Simulation summary

potassium oxide (space group P-62m, No. 189) by r2SCAN → shear modulus 12 GPa, Young's modulus of elasticity 33 GPa
molybdenum(III) oxide (space group R-3c, No. 167) by r2SCAN → shear modulus 169.2 GPa, Young's modulus of elasticity 426 GPa
FePtSi2 (space group Pmn21) by r2SCAN → shear modulus 94 GPa, Young's modulus of elasticity 238 GPa
YSiO2N (space group Pnma, No. 62) by r2SCAN → shear modulus 142 GPa, Young's modulus of elasticity 357 GPa
copper gallium chromium oxide (Cu7GaCr6O14) (space group R-3, No. 148) by r2SCAN+U → shear modulus 59 GPa, Young's modulus of elasticity 158 GPa
titanium ruthenium oxide (TiRu2O6) (space group P4_2/mnm, No. 136) by r2SCAN+U → shear modulus 104 GPa, Young's modulus of elasticity 275 GPa
lutetium iron phosphide (LuFe4P2) (space group P4_2/mnm, No. 136) by r2SCAN → shear modulus 63 GPa, Young's modulus of elasticity 163 GPa
Rb2Ti2C9S4 (space group P-3m1) by r2SCAN → shear modulus 37 GPa, Young's modulus of elasticity 94 GPa
SbTeBr (space group Pnma) by r2SCAN+rVV10 → shear modulus 6 GPa, Young's modulus of elasticity 17 GPa
BaAgSb (space group P-6m2) by r2SCAN+rVV10 → shear modulus 28 GPa, Young's modulus of elasticity 69 GPa
magnesium selenide (space group I-43d, No. 220) by r2SCAN → shear modulus 20 GPa, Young's modulus of elasticity 52 GPa
intermetallic MnCo2Pt (space group Fm-3m, No. 225) by r2SCAN → shear modulus 68 GPa, Young's modulus of elasticity 181 GPa
WBO4 (space group I4_1/amd, No. 141) by r2SCAN → shear modulus 126 GPa, Young's modulus of elasticity 328 GPa
intermetallic CrRu4Ga3 (space group I4/mmm, No. 139) by r2SCAN → shear modulus 106 GPa, Young's modulus of elasticity 273 GPa
intermetallic Ag5HgIn2 (space group Amm2, No. 38) by r2SCAN+rVV10 → shear modulus 26 GPa, Young's modulus of elasticity 72 GPa
sodium strontium iodide (NaSrI3) (space group R-3, No. 148) by r2SCAN → shear modulus 6 GPa, Young's modulus of elasticity 15 GPa
vanadium cobalt hydride (VCo4H5) (space group I4/m, No. 87) by PBEsol → shear modulus 134 GPa, Young's modulus of elasticity 340 GPa
Y2MnNi2Si5 (space group Ibam) by r2SCAN → shear modulus 83 GPa, Young's modulus of elasticity 203 GPa
intermetallic TaCo3 (space group P6_3/mmc, No. 194) by r2SCAN → shear modulus 71 GPa, Young's modulus of elasticity 194 GPa
vanadium cobalt gallium germanide (V3Co3GaGe2) (space group P-62m, No. 189) by r2SCAN → shear modulus 71 GPa, Young's modulus of elasticity 187 GPa
molybdenum manganese carbide (MoMn5C3) (space group Cm, No. 8) by PBEsol → shear modulus 108 GPa, Young's modulus of elasticity 284 GPa
Li3Fe(O2)3 (space group P6_322, No. 182) by r2SCAN+U → shear modulus 36 GPa, Young's modulus of elasticity 94 GPa
intermetallic YPt4In (space group F-43m, No. 216) by r2SCAN → shear modulus 58 GPa, Young's modulus of elasticity 158 GPa
copper gallium chromium oxide (CuGaCrO4) (space group Imma, No. 74) by r2SCAN+U → shear modulus 80 GPa, Young's modulus of elasticity 212 GPa